Compound  Space group  Case  Method  Remark  ²⁹Si Fermi contact term [MHz]  Anisotropic ²⁹Si hyperfine constant b (A∥ = a + 2b) [MHz]
diamond cubic Si  Fd-3m  Pt on Si's site next to S on Si's site, charge -1, spin 1/2, about Cs symmetry, nucleus: Si with 4 Si at 2.36 to 2.37 Å, 5.96 Å from the atom with the most spin, mean of 2 alike  DD-PBE0 on HSE06 geometries  this charge is never the stable one; the isotropic part lacks core polarization  -29.3  -3.84